Simulation summary

LiBaF3 [Pm-3m]
functional: r²SCAN
remark: of the electrons alone, at long wavelengths
n: 1.58
n_max − n_min: 0.000
expt.: refractive index = 1.64 (at 193 nm)

CuCrO₂ [R3̄m]
functional: r2SCAN+U
lattice parameter a: 2.972 Å
c-axis length: 17.095 Å
expt.: a = 2.967, c = 17.021 Å (mcconnellite, powder, microwave fired, XRD)